{"formula": "amorphous SiO₂ with 4.1×10¹⁴ OH/cm²", "case": "reaction O-H* + TiI4 → O-TiI3* + HI, 1.45 nm² supercell, gas pressure 10 Pa", "xc": "transition-state theory on rev-vdW-DF2//r²SCAN+rVV10", "remark": "not checked against measurements; one patch of a glass that a learned potential made; the slab has a lower form", "Arrhenius activation energy for desorption of the gaseous product at 250 °C [eV]": 0.13, "250 °C desorption rate constant of the gaseous product, as log10(k/s⁻¹)": 13.0}
{"formula": "bare copper(111)", "case": "reaction [C5HF6O2]* + Ru(tmm)(CO)3 → [C5HF6O2]Ru(tmm)(CO)2* + CO (Ru(tmm)(CO)3 = tricarbonyl(trimethylenemethane)ruthenium) at a full inhibitor layer of hexafluoroacetylacetone (enol) (bound by Hhfac → C5HO2F6* + ½ H2; 2.7 per nm²), 1.48 nm² supercell, gas pressure 10 Pa", "xc": "transition-state theory on rev-vdW-DF2//r²SCAN+rVV10", "remark": "not checked against measurements; the separated products may be too high; with estimated vibrations", "Arrhenius activation energy for desorption of the gaseous product at 250 °C [eV]": 0.20, "250 °C desorption rate constant of the gaseous product, as log10(k/s⁻¹)": 12.1}
{"formula": "amorphous Al₂O₃ with 7.2×10¹⁴ OH/cm²", "case": "reaction [C2H5O]* + MoOCl4 → Cl* + [C2H5O]MoOCl3 at a full inhibitor layer of ethanol (bound by EtOH + OH* → C2H5O* + H2O; 5.4 per nm²), less one molecule per cell,, 1.11 nm² supercell, gas pressure 10 Pa", "xc": "transition-state theory on HSE06-D3(BJ)//r²SCAN+rVV10", "remark": "not checked against measurements; in the adsorbed product the ligand only bridges to the surface; one patch of a glass that a learned potential made; the slab has a lower form; with estimated vibrations", "Arrhenius activation energy for desorption of the gaseous product at 400 °C [eV]": 0.95, "400 °C desorption rate constant of the gaseous product, as log10(k/s⁻¹)": 11.7}
{"formula": "amorphous HfO₂ with 6.7×10¹⁴ OH/cm²", "case": "reaction O-H* + MoCl5 → O-MoCl4* + HCl at a full inhibitor layer of butylphosphonic acid (bound by BuPO3H2 + OH* → PC4H10O3* + H2O; 3.3 per nm²), less one molecule per cell,, 1.19 nm² supercell, gas pressure 10 Pa", "xc": "transition-state theory on HSE06-D3(BJ)//r²SCAN+rVV10", "remark": "not checked against measurements; a product has no bond to the surface, and might desorb; one patch of a glass that a learned potential made; the separated products may be too high; with estimated vibrations", "Arrhenius activation energy for desorption of the gaseous product at 400 °C [eV]": 0.64, "400 °C desorption rate constant of the gaseous product, as log10(k/s⁻¹)": 12.0}